DFT results

Ca2HgO2Br2 (C2/m) was studied in r2SCAN, where its electron effective mass m* equals 0.53 m_e. Within rVV10, C2H6Zn (P21/c) is found to have an electron effective mass m* of 0.61 m_e. Li2SrGeSe4 (I-42m) was studied in SCAN, where its electron effective mass m* equals 0.39 m_e. Within r2SCAN, Cd3MgS3Se (Amm2) is found to have an electron effective mass m* of 0.17 m_e. As measured, GaP (zincblende, F-43m) at ambient pressure has an electron mass of 0.35 m_e (X minimum). Within r2SCAN, wurtzite GaP (at a pressure of 6 GPa) is found to have an electron effective mass m* of 0.31 m_e. Ge5H10N2Te2 (C2/c) (at 6 GPa) was studied in r2SCAN+rVV10+SOC, where its electron effective mass m* equals 0.67 m_e. Within PBEsol, PbMg2SeTe2 (Cm) (on the lattice of PbCd2SeTe2) is found to have an electron effective mass m* of 0.62 m_e. TlC4O2F2 (P-1) (ε_[010] = -1.5%, uniaxial) was studied in PBEsol, where its electron effective mass m* equals 1.33 m_e. InScZnO4 (R3m) ((0001) biaxial strain, ε = -1%) was studied in WC, where its electron effective mass m* equals 0.26 m_e. Within TASK, HgGaBr4 (P-1) is found to have an electron effective mass m* of 2.22 m_e. CuBiW2O8 (P1) (at a pressure of 10 GPa) was studied in PBEsol (remark: doubtful: the gap is so narrow that the bands may be inverted), where its electron effective mass m* equals 0.53 m_e. Within r2SCAN+D4, beta-acetonitrile (C2H3N) (Cmc21) (at a pressure of 1 GPa) is found to have an electron effective mass m* of 1.10 m_e.